DFT results

Sr5(AsO4)3F apatite was studied in r²SCAN, where its magnetization M equals 0.00 μ_B/atom.
tetragonal Cu2BeSiTe4 [I-4, no. 82] was studied in r²SCAN, where its magnetization M equals 0.00 μ_B/atom.
HgZnSeS [R3m] was studied in HSE, where its magnetization M equals 0.00 μ_B/atom.
Zr4C3O [C2/m] was studied in r²SCAN, where its magnetization M equals 0.00 μ_B/atom.
BaSrPb2O6 [Fm-3m] was studied in r²SCAN, where its magnetization M equals 0.00 μ_B/atom.
Within optB86b-vdW, rhombohedral Zn5Se4S [R3m, no. 160] is found to have a magnetization M of 0.00 μ_B/atom.
orthorhombic V2Sb24O41 [P222, no. 16] was studied in r²SCAN, where its magnetization M equals 0.00 μ_B/atom.
monoclinic SnGeS4 [P2/m, no. 10] was studied in vdW-DF3-opt2, where its magnetization M equals 0.00 μ_B/atom.
orthorhombic Er2Ir3Sn5 [Cmc21, no. 36] was studied in r²SCAN (remark: 4f moments left out), where its magnetization M equals 0.00 μ_B/atom.
Within r²SCAN, tetragonal Mo2Si [I4/mcm, no. 140] is found to have a magnetization M of 0.00 μ_B/atom.
ZnAl2O4 [R-3] was studied in r2SCAN0, where its magnetization M equals 0.00 μ_B/atom.
ThNi2P2 [P4/nmm] was studied in r2SCAN+rVV10, where its magnetization M equals 0.00 μ_B/atom.
Within r2SCAN+rVV10, trigonal Mg2CdBi2 [P3m1, no. 156] is found to have a magnetization M of 0.00 μ_B/atom.
Within r2SCAN+rVV10, DyAlCO [P63mc] (remark: 4f moments left out) is found to have a magnetization M of 0.00 μ_B/atom.
rhombohedral InAl(BO3)2 [R-3, no. 148] was studied in HSE, where its magnetization M equals 0.00 μ_B/atom.
Within r²SCAN, SmAgAs2 [Pnma] (remark: 4f moments left out) is found to have a magnetization M of 0.00 μ_B/atom.
Within r²SCAN, Cu3Ga [P63/mmc] is found to have a magnetization M of 0.00 μ_B/atom.
orthorhombic Zr3S [Cmcm, no. 63] was studied in GGA-PBEsol, where its magnetization M equals 0.00 μ_B/atom.
Sb4As3 [R-3m] was studied in r2SCAN+rVV10, where its magnetization M equals 0.00 μ_B/atom.
Within r²SCAN, Sc3CuAl3Ge2 [P-62m] is found to have a magnetization M of 0.00 μ_B/atom.
hexagonal AgZn5 [P-62m, no. 189] was studied in GGA-PBEsol, where its magnetization M equals 0.00 μ_B/atom.
Within r²SCAN, cubic In7Te [Fm-3m, no. 225] is found to have a magnetization M of 0.00 μ_B/atom.
tetragonal Na2SbAs4P [I-4, no. 82] was studied in r2SCAN+rVV10, where its magnetization M equals 0.00 μ_B/atom.
Within r2SCAN+rVV10, rhombohedral Ba2Rh3Sn [R-3m, no. 166] is found to have a magnetization M of 0.00 μ_B/atom.